First-principles data

* Pb6Te3SeS2 [Pmmm]: HSE06 theoretical band gap 0.61 eV
* AuAl(110) surface [P4/nmm], film 10.0 angstroms in thickness: r2SCAN+SOC density of electronic states g(E) within roughly 0.2 eV on either side of the Fermi level 0.213 states/eV per atom
* FePd6Au5 [Cmmm]: PBEsol+DMFT maximum long-time d-shell magnetic moment in the paramagnetic phase 2.999 μB, maximum instantaneous local moment of a d shell 3.093 μB
* ordered PdIn0.75Al0.25 [P4/mmm]: r2SCAN unit-cell edge length a 3.141 angstrom, cell parameter along the c axis 13.49 angstrom, theoretical density 9.947 g cm⁻³, ⟨dNN⟩ 2.757 angstrom, shortest nearest-neighbor distance 2.644 angstrom
* Y2VIr2Rh [C2/m]: PET-OMAD-S (machine-learned potential) volume per atom 17.3 Å3/atom
* ordered Cd0.6Hg0.4Te [Cm], S dopant on a Te site (next to 4 Cd), site fraction 1/15: r2SCAN+D4+SOC (remark: doubtful: it includes the strain energy of another functional's geometry) energy of substitution -0.45 eV
* InSnBi, slab cut parallel to the (100) plane, approx. thickness 9 Å, Hg instead of the outermost In: HSE06 work function Φ 4.07 eV
* Ag8In3(110) surface [C2/m], film 7.4 angstroms in thickness: r2SCAN ⟨dNN⟩ 2.768 angstrom, slab thickness between the outermost nuclei 6.660 angstrom, shortest nearest-neighbor distance 2.685 angstrom